{"compound": "Cu2KF5", "space_group": "C2/c, #15", "method": "r2SCAN meta-GGA", "electron effective mass at 20° from [101] [m_e]": 4.3, "effective mass of electrons along the crystallographic b axis [m_e]": 6.6, "electron effective mass at 6° from [10−1] [m_e]": 50}